optB86b-vdW gives CoPtAl2 (P4/mmm) (-1% biaxial strain in the (001) plane) a net magnetic moment of 0.20 μB/atom.
PBEsol gives BaMn2As2 (I4/mmm, no. 139) ((001) plane strained biaxially by -0.5%) a net magnetic moment of 0.00 μB/atom.
PBEsol predicts that ordered CoGe0.5Si0.5 (P21/m, no. 11) has a net magnetic moment of 0.06 μB/atom.
PBE predicts that MgNiO2 (C2/m, no. 12) (+1.5% (001) biaxial strain, out-of-plane dimension fixed) (remark: doubtful) has a net magnetic moment of 0.17 μB/atom.
PBEsol predicts that NbCoCu (Imma) has a net magnetic moment of 0.09 μB/atom.
RPBE gives Cu2ZnSiO4 (P-3m1, no. 164) (remark: doubtful: the run may have ended in a false, metastable or unconverged electronic or spin state) a net magnetic moment of 0.00 μB/atom.
PBE gives L10-ordered MnGa a net magnetic moment of 1.27 μB/atom.
PBE predicts that CoNi3B2 (Fmm2, no. 42) ((001) plane strained biaxially by +1.5%) has a net magnetic moment of 0.16 μB/atom.